| Formula | System | Functional | Remark | Result |
|---|---|---|---|---|
| CH₃CHCH₂* dissociation to CH₃CCH₂* and H* on the Mo/N termination of β-Mo₂N(001) | - | rev-vdW-DF2 | - | C-H bond length in the transition state (breaking bond) 1.65 angstrom; imaginary frequency of the transition state (magnitude, rigid slab) 780 cm⁻¹; net charge on the adsorbate at the saddle point (Bader partitioning) -0.90 e; zero-point energy contribution to the forward activation barrier -0.12 eV |
| loss of one H atom from adsorbed CH₃C(O)CHCCH₂ to the Mo(321) surface, leaving CH₃C(O)CHCCH* and H* | - | rev-vdW-DF2 | - | C-H bond length in the transition state (breaking bond) 1.42 angstrom; imaginary frequency of the transition state (magnitude, rigid slab) 788 cm⁻¹; net charge on the adsorbate at the saddle point (Bader partitioning) -1.69 e; zero-point energy contribution to the forward activation barrier -0.10 eV |
| reaction Mo((CH3)3CN)* → Mo(CH3C(CH2)(CH3)N)* + H* on Si-terminated Mo3Si(110) | - | rev-vdW-DF2 | the barrier may be too low, as DFT didn't follow the whole path | C-H bond length in the transition state (breaking bond) 1.67 angstrom; imaginary frequency of the transition state (magnitude, rigid slab) 887 cm⁻¹; net charge on the adsorbate at the saddle point (Bader partitioning) -0.71 e; zero-point energy contribution to the forward activation barrier -0.16 eV |
| reaction Pt(Cp)* → Pt(cyclo[CCHCHCHCH])* + H* on Si-terminated PtSi(011) (axes b < a < c) | - | rev-vdW-DF2 | the barrier may be too low, as DFT didn't follow the whole path | C-H bond length in the transition state (breaking bond) 1.58 angstrom; imaginary frequency of the transition state (magnitude, rigid slab) 867 cm⁻¹; net charge on the adsorbate at the saddle point (Bader partitioning) -1.36 e; zero-point energy contribution to the forward activation barrier -0.15 eV |
| loss of one H atom from adsorbed CH₃C(CH)CHC(CH)CH₃ to the Ru(10-15) surface, leaving CH₃C(C)CHC(CH)CH₃* and H* | - | rev-vdW-DF2 | - | C-H bond length in the transition state (breaking bond) 1.44 angstrom; imaginary frequency of the transition state (magnitude, rigid slab) 545 cm⁻¹; net charge on the adsorbate at the saddle point (Bader partitioning) -0.95 e; zero-point energy contribution to the forward activation barrier -0.16 eV |
| dissociation of adsorbed CHOH into COH* and H* on Si-terminated t-MoSi₂(112) (tetragonal) | - | rev-vdW-DF2 | - | C-H bond length in the transition state (breaking bond) 1.62 angstrom; imaginary frequency of the transition state (magnitude, rigid slab) 779 cm⁻¹; net charge on the adsorbate at the saddle point (Bader partitioning) -1.49 e; zero-point energy contribution to the forward activation barrier -0.15 eV |
| CH₃C(CH₂)CH₃(a) → CH₃C(CH)CH₃(a) + H(a) on the Al-terminated (110) face of Al₃Ti | - | rev-vdW-DF2 | the surface itself rearranges | C-H bond length in the transition state (breaking bond) 1.56 angstrom; imaginary frequency of the transition state (magnitude, rigid slab) 892 cm⁻¹; net charge on the adsorbate at the saddle point (Bader partitioning) -1.96 e; zero-point energy contribution to the forward activation barrier -0.21 eV |
| surface reaction cyclo[CCHCHCHCHCH](ads) → cyclo[CCCHCHCHCH](ads) + H(ads) on Ir(211) | - | rev-vdW-DF2 | - | C-H bond length in the transition state (breaking bond) 1.56 angstrom; imaginary frequency of the transition state (magnitude, rigid slab) 873 cm⁻¹; net charge on the adsorbate at the saddle point (Bader partitioning) -0.38 e; zero-point energy contribution to the forward activation barrier -0.17 eV |
| surface reaction CH₃CCH₂_ads → CH₃CCH_ads + H_ads on CoSi(100), Co/Si termination | - | rev-vdW-DF2 | - | C-H bond length in the transition state (breaking bond) 1.61 angstrom; imaginary frequency of the transition state (magnitude, rigid slab) 878 cm⁻¹; net charge on the adsorbate at the saddle point (Bader partitioning) -1.04 e; zero-point energy contribution to the forward activation barrier -0.15 eV |
| reaction Rh(C2H4)2(Cp)* + O* → Rh(cyclo[CCHCHCHCH])(C2H4)2* + OH* on Rh(111) precovered with 5.1 O per nm² | 1.57 nm² cell | rev-vdW-DF2 | - | C-H bond length in the transition state (breaking bond) 1.35 angstrom; hydrogen-oxygen distance in the activated complex (bond being formed) 1.35 angstrom; imaginary frequency of the transition state (magnitude, rigid slab) 1235 cm⁻¹; net charge on the adsorbate at the saddle point (Bader partitioning) -0.26 e; zero-point energy contribution to the forward activation barrier -0.15 eV |
| loss of one H atom from adsorbed CHCHCCHO to the Cu(111) surface, leaving CHCHCCO* and H* | - | rev-vdW-DF2 | - | C-H bond length in the transition state (breaking bond) 1.59 angstrom; imaginary frequency of the transition state (magnitude, rigid slab) 776 cm⁻¹; net charge on the adsorbate at the saddle point (Bader partitioning) -0.97 e; zero-point energy contribution to the forward activation barrier -0.18 eV |
| the reaction cyclo[CH2CH2CH2CH2CH2CH2]* → cyclo[CH2CH2CH2CH2CH2CH]* + H* on Ni(111) | - | rev-vdW-DF2 | - | C-H bond length in the transition state (breaking bond) 1.66 angstrom; imaginary frequency of the transition state (magnitude, rigid slab) 829 cm⁻¹; net charge on the adsorbate at the saddle point (Bader partitioning) -0.10 e; zero-point energy contribution to the forward activation barrier -0.15 eV |